DFT results

We ran PBEsol ΔSCF on HSE06 geometries on a Hf atom (bonded to 7 O at 2.04 to 2.21 Å; 3.4 Å from the defect's centre; 4.1 Å into the monoclinic HfO2 from the interface) at interstitial H (charge +1; 4.8 Å into the monoclinic HfO2 from the interface) in a stack of monoclinic HfO₂(001) film on an amorphous SiO₂ substrate (remark: atoms' shifts narrowly missed their lab check; one small model of the interface; the frozen core made Hf's shifts 21% too large in test molecules) and found that its core-level Hf 4f binding-energy shift (relative to the mean line inside the monoclinic HfO2 without the defect) is 0.16 eV, its initial-state part of the Hf 4f shift (relative to the mean line inside the monoclinic HfO2 without the defect) is 0.14 eV and its final-state (screening) part of the Hf 4f shift (relative to the mean line inside the monoclinic HfO2 without the defect) is 0.02 eV.
We ran PBEsol ΔSCF on r²SCAN geometries on the (C(O) + C(O)) complex in HfZrO₄ (HZO) (Pc) (polar orthorhombic phase, Hf and Zr in alternate (001) planes, charge +2, on the O site with 2 Hf at 2.04 to 2.13 Å and 1 Zr at 2.17 Å and the O site with 2 Hf at 2.04 to 2.14 Å and 1 Zr at 2.17 Å, atom: Hf with 5 O at 1.96 to 2.16 Å and 2 C at 2.29 to 2.31 Å, 2.3 Å from the defect) (remark: such values missed their lab check, which had only other elements; the frozen core may make Hf's shifts 10 to 20% too large) and found that its core-level Hf 4f binding-energy shift (relative to the perfect crystal) is 0.15 eV.